First-principles data

At the PBEsol level, ZrTiV4N2 [Imma] shows a density of states within about 0.4 eV of the Fermi energy of 0.824 states/eV per atom and an E_mix (ref. TiV2N and ZrV2N, both P4/nmm) of 30.42 meV per atom. At the HSE06 level, Re_W in WRh3 [P63/mmc] (x_Re = 25%) shows a density of states within about 0.4 eV of the Fermi energy of 0.588 states/eV per atom. At the r2SCAN+SOC level, Pd_Pt (site 3 of 3) in La4Pt3Cu [Pmm2] (site fraction 1/12) shows a density of states within about 0.4 eV of the Fermi energy of 0.755 states/eV per atom. According to AM05, Zn substituting for Cu in Zr2CuTe4 [I41/amd] (1 in 4) has a density of states within about 0.4 eV of the Fermi energy of 0.504 states/eV per atom. According to HSE06, HfTiNi8 [P4/m] has a density of states within about 0.4 eV of the Fermi energy of 0.659 states/eV per atom, a Voigt–Reuss–Hill shear modulus of 54.39 GPa, an E_Hill of 149.3 GPa, a Poisson's ratio (Voigt–Reuss–Hill average) of 0.372, a polycrystalline longitudinal sound velocity of 5.229 km s⁻¹ and a transverse sound velocity vt of the polycrystalline aggregate of 2.357 km s⁻¹. At the PBEsol level, V_Te⁰ in Y3GeTe2 [Immm] (simulation box of 30 atoms) shows a density of states within about 0.4 eV of the Fermi energy of 0.366 states/eV per atom. At the LDA level, RhCoZnGa [F-43m] shows a density of states within about 0.4 eV of the Fermi energy of 0.633 states/eV per atom. At the r2SCAN+SOC level, Ti_V in V2MoMn [Fm-3m] (x_Ti = 12.5%) shows a density of states within about 0.4 eV of the Fermi energy of 0.726 states/eV per atom. According to r2SCAN, Ta_Hf (site 3 of 3) in Hf5Ti2C7 [P-1] (site fraction 1/10) has a density of states within about 0.4 eV of the Fermi energy of 0.144 states/eV per atom. At the optB88-vdW level, TiW2NbSe8 [P-6m2] shows a density of states within about 0.4 eV of the Fermi energy of 0.366 states/eV per atom. According to r2SCAN+SOC, V_Ge⁰ in BaZn2AlGe [I4mm] (simulation box of 25 atoms) has a density of states within about 0.4 eV of the Fermi energy of 0.328 states/eV per atom. According to BEEF-vdW, Sn_Ag⁰ (site 4 of 6) in Ag15InSn4 [P4/mmm] (simulation box of 40 atoms) (remark: doubtful) has a density of states within about 0.4 eV of the Fermi energy of 0.344 states/eV per atom. At the r2SCAN level, Sc_Zr⁰ in ScZr2InN [P4/mmm] (simulation box of 30 atoms) shows a density of states within about 0.4 eV of the Fermi energy of 0.601 states/eV per atom. According to r2SCAN+SOC, HfZr4C5 [C2/m] has a density of states within about 0.4 eV of the Fermi energy of 0.135 states/eV per atom. At the r2SCAN level, Pb_Ti (3-fold site) in ε-TiO (site fraction 1/18) shows a density of states within about 0.4 eV of the Fermi energy of 0.208 states/eV per atom. According to optB88-vdW, S_Se (site 1 of 4) in TaSe2 [P-6m2] (site fraction 1/24) has a density of states within about 0.4 eV of the Fermi energy of 0.672 states/eV per atom.